First-principles data

HSE06 hybrid DFT run on bixbyite In2O3 (Ia-3), Os on In's site, charge +1, spin 1, on the In site with 6 O at a mean 2.18 Å, about Ci symmetry, nucleus: In with 6 O at 2.13 to 2.24 Å, 3.36 Å from the atom with the most spin, mean of 2 alike (remark: rough, as it's sensitive to the k-mesh; the isotropic part lacks core polarization) finished: isotropic part of the ¹¹⁵In hyperfine interaction = -5.62 MHz, ¹¹⁵In dipolar hyperfine coupling T (A∥ = A_iso + 2T) = 0.66 MHz